{"compound": "Pd3Pt5", "space_group": "I4/mmm", "method": "EAM (force field)", "lowest zone-centre optic mode frequency (negative when imaginary) [cm^-1]": 72.42}
{"compound": "CoNiAl2", "space_group": "Cmmm", "system": "+0.5% biaxial strain in the (001) plane", "method": "PBE", "computed band gap E_g [eV]": 0.00}
{"compound": "AgCrSeTe", "space_group": "No. 160", "system": "(0001)-plane biaxial strain: +3%, cell clamped out of plane", "method": "PBEsol", "net magnetization [μ_B/atom]": 0.75}
{"compound": "Al₅BP₆", "space_group": "No. 156", "method": "r²SCAN", "ρ [g/cc]": 2.403, "mean NN distance [angstrom]": 2.268, "lattice constant a [angstrom]": 3.758, "c lattice constant [angstrom]": 18.73, "P-site bond distance averaged over the first neighbor shell [angstrom]": 2.313}
{"compound": "Cd2Hg5S7", "space_group": "R3m", "method": "Stillinger-Weber (force field)", "K_0 [GPa]": 66}
{"compound": "orthorhombic YCrO₃", "method": "PBE+U", "max. atomic spin moment m_s [Bohr magnetons]": 2.880, "observed": "ordered moment = 3 μB (orthorhombic perovskite, for Cr, neutron diffraction)"}
{"compound": "Zn₃S₂Te", "space_group": "No. 119", "system": "ε_biax = -4.5% in the (001) plane", "method": "LDA", "computed band gap E_g [eV]": 0.95}
{"compound": "GeSi₃O₈", "space_group": "No. 65", "system": "ε_biax = +1.6% in the (001) plane", "method": "TPSS", "V/N [A^3/atom]": 8.5}
{"compound": "BaCaLuAsO₆", "space_group": "No. 131", "method": "PBE", "m_e* [mₑ]": 0.38}
{"compound": "CuVSSe", "space_group": "No. 25", "system": "ε_biax = -1% in the (001) plane", "method": "AM05", "near-Fermi-level density of states (DOS, window half-width ≈ 0.2 eV) [states/eV per atom]": 0.454, "average band velocity magnitude at E_F [10⁵ m/s]": 2.450, "spin polarisation near the Fermi level [%]": 99.82, "max. atomic spin moment m_s [Bohr magnetons]": 1.877}
{"compound": "GeSe", "system": "2D slab", "method": "HSE06@PBE", "ionisation energy [eV]": 4.36}
{"compound": "ScGaN₂", "space_group": "No. 156", "method": "PBEsol", "ΔH_f [eV per atom]": -1.08}
{"compound": "ZnSiN₂", "space_group": "No. 187", "method": "LAK", "computed band gap E_g [eV]": 0.00}
{"compound": "YLaCo2Si2", "space_group": "P4mm", "system": "at 4 GPa", "method": "PBEsol", "V/N [A^3/atom]": 17.3}
{"compound": "SnGe₃Si₁₂", "space_group": "No. 160", "system": "ε_biax = +1.5% in the (0001) plane", "method": "HSEsol", "computed band gap E_g [eV]": 0.55}
{"compound": "ZnHgSeTe", "space_group": "No. 156", "method": "PBE", "remark": "without LO-TO splitting", "highest optical phonon frequency at Γ [cm^-1]": 164}
{"compound": "AuCuBr₂", "space_group": "No. 115", "method": "PBE+D3(BJ)", "remark": "without LO-TO splitting", "highest optical phonon frequency at Γ [cm^-1]": 158}
{"compound": "NiMo", "space_group": "No. 123", "method": "PBEsol", "elastic constant C13 [GPa]": 219.4, "elastic constant C33 [GPa]": 334.6, "elastic constant C44 [GPa]": 158.3, "polarization-averaged intraband plasma energy [eV]": 6.968, "intraband plasma frequency ω_p (E ∥ ab) [eV]": 7.436, "c-axis unscreened plasma energy [eV]": 5.923}
{"compound": "NbVS₂Se₂", "system": "2D slab", "method": "PBEsol", "work function φ [eV]": 5.17}
{"compound": "BiSbSTe2", "space_group": "R3m", "system": "-2% biaxial strain in the (0001) plane", "method": "PET-MAD-S 1.6+D3(BJ) (machine-learned potential)", "V/N [A^3/atom]": 29.9}
{"compound": "OsSeTe", "space_group": "No. 31", "method": "HSE06@PBE", "computed band gap E_g [eV]": 1.18}
{"compound": "Al₃Nb₃C₄", "space_group": "No. 164", "system": "pressurized to 5 GPa", "method": "PBE", "near-Fermi-level density of states (DOS, window half-width ≈ 0.2 eV) [states/eV per atom]": 0.653}
{"compound": "Fe₂NiB₃", "space_group": "No. 63", "system": "ε_biax = -3% in the (001) plane", "method": "PBE", "net magnetization [μ_B/atom]": 0.16}
{"compound": "B2 AlRh", "method": "r2SCAN+rVV10", "ν (Hill average)": 0.288, "longitudinal acoustic velocity (polycrystalline average) [km/s]": 6.667, "aggregate shear-wave velocity V_S [km/s]": 3.640, "Θ_D (elastic) [K]": 512.3}
{"compound": "GaSc₂N₃", "space_group": "No. 139", "method": "PBE", "G_VRH [GPa]": 133.8, "polycrystalline Young's modulus (Hill) [GPa]": 326.2, "elastic constant C11 [GPa]": 391.1, "elastic constant C12 [GPa]": 54.35, "elastic constant C13 [GPa]": 130.8}
{"compound": "TaMo3S6Se2", "space_group": "Pm", "system": "-1% biaxial strain in the (001) plane", "method": "PBE+D3(BJ)", "lattice constant a [angstrom]": 5.524, "cell parameter along the b axis [angstrom]": 3.190, "c lattice constant [angstrom]": 12.19, "ρ [g/cc]": 6.330, "mean NN distance [angstrom]": 2.426, "shortest Ta–neighbor distance in the first coordination shell [angstrom]": 2.426}
{"compound": "Ag5CdPb2", "space_group": "Pmm2", "method": "PET-OMAD-S (machine-learned potential)", "G_VRH [GPa]": 17.79, "polycrystalline Young's modulus (Hill) [GPa]": 48.98}
{"compound": "K2SrNiN6O12", "space_group": "Fm-3", "system": "at 4.5 GPa", "method": "BLYP", "max. atomic spin moment m_s [Bohr magnetons]": 1.349}
{"compound": "BeTeO₄", "space_group": "No. 82", "system": "shear strain of +3.6% between the [100] and [001] directions", "method": "r²SCAN", "mean NN distance [angstrom]": 1.655, "shortest Te–neighbor distance in the first coordination shell [angstrom]": 1.816, "longest Te–X distance (X = first-shell neighbor) [angstrom]": 1.817}
{"compound": "Zn₃Se₂Te", "space_group": "No. 156", "method": "PET-MAD-S 1.6 (machine-learned potential)", "ΔH_f [eV per atom]": -0.75}
{"compound": "NiSe", "space_group": "No. 129", "method": "LDA", "near-Fermi-level density of states (DOS, window half-width ≈ 0.2 eV) [states/eV per atom]": 1.130, "average band velocity magnitude at E_F [10⁵ m/s]": 3.022}
{"compound": "In₃GaSe₆", "space_group": "No. 146", "method": "PBE", "remark": "doubtful", "near-Fermi-level density of states (DOS, window half-width ≈ 0.2 eV) [states/eV per atom]": 0.033}